Simulation summary

crystal; symmetry; case; method; remark; mean electron mass [electron masses]; experimental value
zinc-blende AlP; -; +1% isotropic strain within the (001) plane; PBE+D3; doubtful: the result may have an error that comes from the set-up or the analysis; 0.35; -
CsO; P63/mmc; -; revPBE+D3; -; 1.61; -
tetragonal YScIn₂N₄; I4̄m2; -; DFT-r2SCAN; -; 0.21; -
CaBe2Sb2; P-3m1; -; DFT-PBEsol; doubtful: the gap is so narrow that the bands may be inverted; 0.33; -
T2-MgAl2C2; P-3m1; -; DFT-PBEsol; -; 0.36; -
tetragonal ordered Ga₀.₅Al₀.₅P; P4̄m2; -1% isotropic strain within the (001) plane; WC; -; 0.44; -
trigonal BaAlGeH; P3m1; -1% isotropic strain within the (0001) plane; LDA (VWN); -; 0.26; -
C; Fd-3m; +0.8% biaxial strain in the (001) plane; DFT-PBE; -; 0.40; unstrained C (diamond, Fd-3m): electron mass = 0.386 m_e (single crystal, conductivity, time-resolved cyclotron resonance)
zinc-blende CdS; F4̄3m; -1.2% isotropic strain within the (001) plane; DFT-PBEsol; -; 0.11; unstrained CdS (wurtzite, zincblende): electron mass = 0.21 m_e (300 K)
rhombohedral ordered Ga₀.₅Al₀.₅N; R3m; -; DFT-r2SCAN; -; 0.24; -
Mg2GeO4; Fd-3m; +2.25% biaxial strain in the (001) plane, other dimensions held; AM05; -; 0.30; -
Ca2TeS; P4/mmm; -; DFT (LDA); -; 0.29; -